rhombohedral BiCu₂Sn₄ [R3̄m] by PBEsol => calculated band gap 0.00 eV
rhombohedral InGeTe₂ [R3̄m], +3% equibiaxial strain in (0001), other strain components zero by LDA => calculated band gap 0.00 eV
orthorhombic MnNiIrPt [Pmmm] by HSE06 (remark: doubtful) => formation energy per atom -0.33 eV atom⁻¹
hexagonal La₂ZnNiSb₂ [P6̄m2] by PBEsol => compression modulus 79 GPa